Calculated properties

compound & space group & system & method & Bader charge on Ru [e] & magnetic moment on the Ru atom [μB] & Ω$_{rel}$ [Å3] & d$_{min}$(Ru-C) [Å] \\
\hline
CTi & Fm$\bar{3}$m & Ru$_{Ti}$ center & r2SCAN & 0.82 & 0.0 & -1.5 & 2.18 \\